First-principles data

Crystal & System & Theory & Result \\
\hline
gaseous TaHF4 & name: tetrafluorohydridotantalum & ωB97X-D3(BJ) & Ta–H separation 1.744 angstrom; shortest center-to-ligand Ta-F distance 1.853 angstrom; longest Ta–F distance from the central atom to a ligand 1.875 angstrom; smallest F–Ta–F bond angle 93 degrees; widest angle at tantalum between two Ta–F bonds 168 degrees; min ∠F-Ta-H 84 degrees \\
gas-phase abstraction TaH3Cp2 + OH → TaH2Cp2 + H2O & - & ωB97X-D3(BJ) & Ta–H bond distance (reacting bond, first reactant) 1.77 angstrom; Mayer bond order of the reacting Ta-H bond in the first reactant 0.92; net charge on the Ta atom in reactant 1 by Hirshfeld partitioning 0.25 e \\
gas-phase ligand exchange Ta((CH3)3CN)(N(CH3)2)3 + Si2H6 → TaH((CH3)3CN)(N(CH3)2)2 + CH3N(CH3)SiH2SiH3 & - & ωB97X-D3(BJ) & new Ta–H bond length in the first product 1.82 angstrom; Mayer bond order (MBO) of the newly formed Ta–H bond in the first product 0.98; Hirshfeld partial charge on the Ta atom of the first product 0.59 e; Si–N internuclear separation for the new bond in the second-listed product 1.72 angstrom; Mayer bond order of the new Si-N bond in the second product 1.12; Hirshfeld charge q(Si) at the reaction site of product 2 0.26 e \\
gaseous TaH2F3⁻ & doublet, anion of: trifluorodihydridotantalum & ωB97X-D3(BJ) & Ta(center)–H(ligand) distance 1.808 angstrom; shortest center-to-ligand Ta-F distance 1.915 angstrom; longest Ta–F distance from the central atom to a ligand 1.987 angstrom; smallest F–Ta–F bond angle 87 degrees; widest angle at tantalum between two Ta–F bonds 174 degrees; min ∠F-Ta-H 92 degrees \\
transition state of the gas-phase abstraction TaH3Cp2 + H → TaH2Cp2 + H2 & on the doublet surface & ωB97X-D3(BJ) & length of the Ta-H bond being cleaved 1.76 angstrom; Ta–H Mayer BO (bond being broken) 0.86; hydrogen–hydrogen separation in the developing bond 2.02 angstrom; MBO of the forming H–H bond 0.00 \\
gaseous TaHCl4 & name: tetrachlorohydridotantalum & ωB97X-D3(BJ) & Ta–H separation 1.725 angstrom; shortest center-to-ligand Ta-Cl distance 2.266 angstrom; longest Ta–Cl distance from the central atom to a ligand 2.295 angstrom; smallest Cl–Ta–Cl bond angle 95 degrees; widest angle at tantalum between two Ta–Cl bonds 158 degrees; min ∠Cl-Ta-H 79 degrees \\
gaseous TaH2Cl2⁺ & singlet, cation of: dichlorodihydridotantalum & ωB97X-D3(BJ) & Ta(center)–H(ligand) distance 1.736 angstrom; Ta(center)–Cl(ligand) distance 2.185 angstrom; Cl–Ta–Cl valence angle 115 degrees; bond angle ∠(Cl–Ta–H) 107 degrees; H–Ta–H valence angle 113 degrees \\
gaseous TaHF3⁺ & singlet, cation of: trifluorohydridotantalum & ωB97X-D3(BJ) & Ta–H separation 1.733 angstrom; Ta(center)–F(ligand) distance 1.801 angstrom; smallest F–Ta–F bond angle 113 degrees; widest angle at tantalum between two Ta–F bonds 114 degrees; bond angle ∠(F–Ta–H) 105 degrees \\
gas-phase abstraction TaH3Cp2 + H → TaH2Cp2 + H2 & - & ωB97X-D3(BJ) & Ta–H bond distance (reacting bond, first reactant) 1.77 angstrom; Mayer bond order of the reacting Ta-H bond in the first reactant 0.92; net charge on the Ta atom in reactant 1 by Hirshfeld partitioning 0.25 e \\
gaseous TaH3⁺ & doublet, cation of: tantalum trihydride & ωB97X-D3(BJ) & Ta(center)–H(ligand) distance 1.730 angstrom; H–Ta–H valence angle 110 degrees \\
gaseous TaHF4⁺ & doublet, rearranged, cation of: tetrafluorohydridotantalum & ωB97X-D3(BJ) & Ta–H separation 2.978 angstrom; smallest Ta–F separation 1.812 angstrom \\
the gas-phase ligand exchange TaF5 + AlH(CH3)2 → TaHF4 + Al(CH3)2F & - & ωB97X-D3(BJ) & new Ta–H bond length in the first product 1.75 angstrom; Mayer bond order (MBO) of the newly formed Ta–H bond in the first product 0.98; Hirshfeld partial charge on the Ta atom of the first product 0.94 e; Al–F internuclear separation for the new bond in the second-listed product 1.67 angstrom; Mayer bond order of the new Al-F bond in the second product 1.06; Hirshfeld charge on Al in the second product 0.65 e \\